Calculated properties

r2SCAN meta-GGA predicts that LuRuB2 [Pnma, #62] has an avg. Im ε_inter for λ from 800 to 2500 nm of 23.
r2SCAN+U gives RbCaVF6 [Imma, #74] a convex hull distance ΔE_hull of 31 meV per atom and a theoretical density of 3.42 g/cm^3.
r2SCAN meta-GGA predicts that BaYAgF6 [P-31c, #163] has a number of electrons in occupied 4d states per Ag atom of 10, a VBM-referenced center of mass of the occupied Ag 4d partial DOS of -0.61 eV, a number of electrons in occupied 5p states per Ba atom of 5.9, a VBM-referenced center of mass of the occupied Ba 5p partial DOS of -10.61 eV, a number of electrons in occupied 4d states per Y atom of 1.0 and a VBM-referenced center of mass of the occupied Y 4d partial DOS of -4.01 eV.
r2SCAN + SOC predicts that RbAl2F7 [P2/m] has a spin-splitting energy ΔE (VB) of 0.00 meV, a spin-splitting parameter α of the valence band of 0.00 eV Å, a spin-splitting energy ΔE (CB) of 0.00 meV and a SOC-induced spin-splitting parameter α (conduction band) of 0.00 eV Å.
r2SCAN+U+rVV10 predicts that Rb2NaMnBr6 [Fm-3m, #225] has an electric field gradient V_zz at Rb of 0.00 ×10²¹ V/m², an electric field gradient V_zz at Na of 0.00 ×10²¹ V/m², an electric field gradient V_zz at Mn of 0.00 ×10²¹ V/m², an electric field gradient V_zz at Br of 27.1 ×10²¹ V/m², an EFG asymmetry (Br) of 0.00 and a Br quadrupolar coupling constant C_Q (absolute value) of 202 MHz.
r2SCAN meta-GGA gives Sc3Au2Zn4 [C2/m, #12] an optical reflectivity R at 450 nm of 48 %, an optical reflectivity R at 550 nm of 49 %, an optical reflectivity R at 633 nm of 57 % and an optical reflectivity R at 650 nm of 58 %.
r2SCAN meta-GGA predicts that Cs2MoC2O4S5 [Pna21, #33] has an electric field gradient V_zz at Mo of 3.92 ×10²¹ V/m², an EFG asymmetry (Mo) of 0.39, a Mo quadrupolar coupling constant C_Q (absolute value) of 2.08 MHz and a highest-frequency Mo NQR line of 0.607 MHz.
r2SCAN+rVV10 predicts that Ni2AsSe3 [P-3m1, #164] has an average QTAIM charge of Ni of 0.36 e, an average QTAIM charge of As of 0.07 e and an average QTAIM charge of Se of -0.27 e.